Calculated properties

- low-density amorphous structure of InGaZnO$_4$ at 5.24 grams per cubic centimetre, Zn atom (neighbours O at 1.81, 1.85 and 1.97 Å; nearest metal Ga at 2.89 Å; 2.44 Å from the defect) at an O vacancy (charge +2; the missing O was bonded to 2 In and 2 Zn; nearest metals In at 2.4 Å, Zn at 2.4 Å, Zn at 2.5 Å, In at 2.7 Å and Ga at 3.4 Å): HSE06 ΔSCF on r2SCAN geometries (remark: not checked against measurements; a learned potential made the glass; without the cell's charged background, about 0.2 eV higher per unit of positive charge) E$_B$(Zn 2p) − ⟨E$_B$(Zn 2p, defect-free film)⟩ 0.83 eV